DFT results

Q: What does PBE give for trigonal ordered In₀.₅Ga₀.₅P(112̄0) surface in #156 (film 6.1 angstroms in thickness)?
A: The E_vac − E_CBM is 4.39 eV.

Q: What does PBEsol give for monoclinic Sn₆Al₂Si₁₃Ge₂₁ in #8 (near configuration)?
A: The calculated energy separation between the highest filled and lowest empty states is 0.000 eV.

Q: What does PBEsol give for a neutral missing Ge atom (VGe) in monoclinic GeSi₂N₄ in #11 (28-atom supercell, referenced to the pure elements)?
A: The defect formation energy is 9.48 eV.

Q: What does PBE give for orthorhombic MnFeB₂(0 1 0) surface in #26 (film 12.1 angstroms in thickness)?
A: The calculated band gap is 0.00 eV.

Task: estimate the LDA result for a 2D form of orthorhombic ordered W₀.₅Mo₀.₅Te₂ in #51 (1 monolayer).
Answer: ionisation energy 5.00 eV

Q: What does PBEsol give for triclinic Sn₂GeSiO₈ in #2?
A: The ρ_calc is 6.277 g/cm^3, the mean nearest-neighbour distance is 1.857 angstrom, the lattice parameter along the a axis is 4.596 angstrom, the lattice parameter b is 5.371 angstrom, the c lattice constant is 5.384 angstrom and the Ge–neighbour distance averaged over the 6 closest atoms is 1.915 angstrom.

Task: estimate the PBEsol result for a 2D form of SnPtSe₂S₂.
Answer: enthalpy of mixing from the two-dimensional end members SnPtS₄ and SnPtSe₄ of the same structure type 18.83 meV/atom

Q: What does LAK give for a substitutional Sn impurity at the As site (SnAs) in tetragonal ordered AlP₀.₅As₀.₅ in #115 (on 1 of 8 sublattice sites)?
A: The calculated widest gap in the density of states around EF is 1.285 eV and the calculated energy separation between the highest filled and lowest empty states is 0.000 eV.

Task: estimate the revPBE result for a substitutional Hg impurity at the Al site (HgAl) (next to 2 Ag, 6 Al and 4 Ta) in tetragonal Ta₂AgAl₅ in #123 (on 1 of 20 sublattice sites).
Answer: average DOS within approximately ±0.4 eV of the Fermi level 0.538 states/eV per atom

Q: What does PBE give for Hf3NbN4 in C2/m (remark: doubtful: it includes the strain energy of another functional's geometry)?
A: The formation enthalpy is -1.73 eV atom⁻¹.

Task: estimate the PBE result for a substitutional Ti impurity at the W site (TiW) in hexagonal ordered W₀.₅Mo₀.₅N in #194 (on 1 of 8 sublattice sites) (remark: doubtful: it includes the strain energy of another functional's geometry).
Answer: substitution energy E_sub -3.58 eV

Task: estimate the PBE result for 4H-ZnS(112̄0) surface (film 7.7 angstroms in thickness).
Answer: ionisation energy 6.20 eV
In the lab, ZnS (phase not stated) shows an ionisation energy of 7.5 eV.

Task: estimate the PBEsol result for orthorhombic Cd₂SiO₄ in #55.
Answer: formation enthalpy -1.76 eV atom⁻¹

Q: What does PBEsol+D3 give for orthorhombic Si₆C₅Ge in #25?
A: The average DOS within approximately ±0.4 eV of the Fermi level is 0.082 states/eV per atom.

Task: estimate the MACE-MPA-0 (machine-learned potential) result for a neutral missing Sn atom (VSn) (site 2 of 2) in trigonal ordered Ge₀.₇₅Sn₀.₂₅ in #156 (Ge-rich case, periodic cell with 32 atoms).
Answer: defect formation energy 0.18 eV

Task: estimate the r²SCAN result for orthorhombic MoGeSi(1 0 0) surface in #31 (film 3.4 angstroms in thickness).
Answer: vacuum work function 4.54 eV